DFT results

We ran ωB97M(2)//PBE0-D3(BJ) on the gas-phase reaction TiH(NEtMe)3 → Ti(NEtMe)2 + HNEtMe (remark: not checked against measurements) and found that its reaction enthalpy at 298 K is 252.4 kJ/mol.
When the gas-phase formation of AlH(CH₃)Cl and SiH₂ClCH₃ from AlH(CH₃)₂ and SiH₂Cl₂ via ligand exchange is calculated with PW6B95-D3(BJ)//ωB97X-D3(BJ) (remark: not checked against measurements), the reaction enthalpy at 298 K is -81.9 kJ/mol.
We ran ωB97M-V//PBE0-D3(BJ) on the gas-phase reaction Se(OMe)2 → SeH(OMe) + HCHO (remark: not checked against measurements) and found that its reaction enthalpy at 298 K is 40.8 kJ/mol, its Gibbs energy of reaction at 298 K and 1 bar is -8 kJ/mol, its Gibbs energy of reaction at 500 K and 1 bar is -42 kJ/mol and its Gibbs energy of reaction at 700 K and 1 bar is -76 kJ/mol.
We ran PW6B95-D3(BJ)//ωB97X-D3(BJ) on the reaction MoO₂Br₂(g) + Si₂H₆(g) → MoO₂(SiH₃)Br(g) + SiH₃Br(g) (remark: not checked against measurements; a species has a lower, rearranged form) and found that its reaction enthalpy at 298 K is 32.1 kJ/mol.